| formula | space group | case | functional | remark | defect formation energy at mid-gap [eV] |
|---|---|---|---|---|---|
| Mg4ZnO5 | C2/m | interstitial Mg, in the growth that favours it most | r2SCAN with HSE06 band edges | further charges may be stable | 5.36 |